The P_{C} defect in cubic diamond (C) (growth conditions chosen to minimise the dopant's formation energy, chemical potentials of 0 eV (P) and 0.12 eV (C) referenced to the elements) was studied in r2SCAN with HSE06 band edges (remark: not checked against measurements), where its formation energy with Fermi level at valence band top (charge +1) equals 2.42 eV and its formation energy with Fermi level in mid gap equals 5.07 eV.

Within r2SCAN with HSE06 band edges, the Cr_{Ti} defect in anatase TiO2 (growth conditions chosen to minimise the dopant's formation energy, chemical potentials of -4.49 eV (Cr) and -7.8 eV (Ti) referenced to the elements) (remark: not checked against measurements) is found to have a formation energy with Fermi level at valence band top (charge +2) of -1.99 eV, a formation energy with Fermi level at valence band top (charge +1) of -0.84 eV, a formation energy with Fermi level at valence band top (charge 0) of 0.73 eV and a formation energy with Fermi level at valence band top (charge -1) of 2.83 eV.

The Zn_{Y} defect in bixbyite Y2O3 (Wyckoff position 24d, 6-fold coordinated by O, mean distance 2.28 Å, chemical potentials at the lowest formation energy: Δμ(Zn) = -2.18 eV, Δμ(Y) = -8.04 eV (referenced to the elements)) was studied in r2SCAN with HSE06 band edges (remark: not checked against measurements), where its formation energy with Fermi level at valence band top (charge +2) equals 1.02 eV, its formation energy with Fermi level at valence band top (charge +1) equals 1.82 eV, its formation energy with Fermi level at valence band top (charge -1) equals 3.89 eV, its formation energy with Fermi level at valence band top (charge -2) equals 9.44 eV, its formation energy with Fermi level at valence band top (charge -3) equals 14.57 eV and its formation energy with Fermi level in mid gap equals 1.06 eV.

Ga on In's site in zinc-blende InAs (F-43m) (in the growth that favours it most, with chemical potentials relative to the elements of -0.88 eV for Ga and -0.72 eV for In) was studied in r2SCAN+rVV10 with HSE06 band edges (remark: not checked against measurements), where its formation energy with Fermi level at valence band top (charge 0) equals 0.14 eV and its formation energy with Fermi level in mid gap equals 0.14 eV.